Task: estimate the PET-OMat-S (machine-learned potential) result for NiCuAl2 (Cmme).
Answer: volume 13 Å³ per atom

Q: What does HSE give for Ba2Zn2PBiO (Cm)?
A: The volume is 25 Å³ per atom.

Task: estimate the rev-vdW-DF2 result for ordered MoReS₃.₅Se₀.₅ (P3m1) (at 2 GPa).
Answer: volume 17 Å³ per atom

Task: estimate the SevenNet-l3i5 (machine-learned potential) result for MgLaNi2Ga2 (P-3m1) (+0.8% biaxial strain in the (0001) plane).
Answer: volume 18 Å³ per atom